The etch step (*Si)(*SiH)SiCl2 + Cl2(g) → (*SiH)SiCl3 + *SiCl (Cl2 breaking the Si-Si back bond; once the site has reacted with 1 HCl) on Si(110) with a monolayer of H (one on each outermost Si atom) (1.25 nm² supercell) was studied in HSE06-D3(BJ)//r²SCAN+rVV10 (remark: r2SCAN+rVV10 missed its lab check on barriers; a lower path may exist), where its energy barrier from the adsorbed reactants to the transition state equals 1.29 eV, its barrier height relative to the separated reactants equals 1.04 eV, its reverse barrier equals 5.15 eV and its effective barrier (largest energy rise from an earlier to a later state along the pathway) equals 1.29 eV.